DFT results

We ran HSE06 hybrid DFT on lead titanium oxide (Pb₃TiO₅) (space group Pmmn) and found that its computed energy band gap is 3.35 eV.

When AsScTe (space group P4/nmm) is calculated with TASK, the computed energy band gap is 0.00 eV.

We ran the Boltzmann equation for a metal (on r2SCAN's electron-phonon coupling, with PBEsol's spin-orbit correction) on tin telluride (Sn₂Te₃) (space group R3̄m) and found that its electron MFP at 300 K (r²SCAN, incl. SOC correction if any) is 3.6 nm, its ρph(300 K) is 84.84 uOhm cm, its r2SCAN square-wire resistivity ρ (w = 8 nm, T = 300 K, any SOC correction included) is 99.6 uOhm cm, its Drude relaxation time at 300 K (r2SCAN, with any spin-orbit correction) is 5.1 fs, its resistivity along the most resistive direction divided by that along the least resistive (r²SCAN, any spin-orbit correction included) is 1.63 and its ρph(300 K) along the best-conducting direction (r2SCAN, SOC-corrected where applicable) is 73.87 uOhm cm.

When the (310) surface of TbAsO4 (space group I41/amd) is calculated with r2SCAN meta-GGA, the specific surface energy is 0.90 J m⁻².

When FeO₆SbZr (space group P312) is calculated with Boltzmann equation in r2SCAN (remark: without scattering by spins), the κph anisotropy ratio (max/min, 300 K, r2SCAN-BTE) is 1.02, the 300 K lattice thermal conductivity (LTC) in the lowest-κ direction from r2SCAN Boltzmann transport calculations is 11.29 W m⁻¹ K⁻¹ and the r2SCAN direction-averaged lattice thermal conductivity κL at 300 K is 11.36 W m⁻¹ K⁻¹.

When CNb₂Si (space group P6₃/mmc) (spin-orbit: if heavy) is calculated with r2SCAN meta-GGA, the phonon-limited resistivity along the most conductive direction at 300 K is 12.54 uOhm cm, the ratio of the resistivity along the least conductive direction to that along the most conductive is 1.97, the Ziman resistivity ρe-ph at T = 77 K (r²SCAN plus SOC correction, if any) is 1.63 uOhm cm, the d ln ρe-ph/dT at T = 300 K (r2SCAN, SOC-corrected where applicable) is 0.441 % per K, the Drude relaxation time at 300 K (r2SCAN, with any spin-orbit correction) is 13.8 fs and the bare plasma frequency from the r2SCAN functional, after any correction for spin-orbit effects is 4.36 eV.

When SSeZn₂ (space group P4̄m2) is calculated with r2SCAN+rVV10, the K0 is 74 GPa.

We ran r2SCAN meta-GGA on zinc titanium niobium oxide (ZnTiNb₂O₈) (space group P2) (temperature: 300) and found that its maximum directional lattice thermal conductivity at 300 K from the Boltzmann transport equation with r2SCAN is 4.97 W m⁻¹ K⁻¹, its average lattice thermal conductivity κL at 300 K without isotope scattering (Boltzmann transport equation, r2SCAN) is 4.02 W m⁻¹ K⁻¹, its four-phonon scattering rate of heat-carrying phonons normalized to their total rate at 300 K (Boltzmann equation, r2SCAN functional) is 8.1 %, its Λ at κ_cum/κL = 0.5 (r2SCAN phonon BTE, 300 K) is 20.6 nm, its phononic thermal conductivity κph parallel to the crystallographic a axis at 300 K from the BTE at the r2SCAN level is 4.53 W m⁻¹ K⁻¹ and its κL along b at 300 K (r2SCAN, phonon BTE) is 2.53 W m⁻¹ K⁻¹.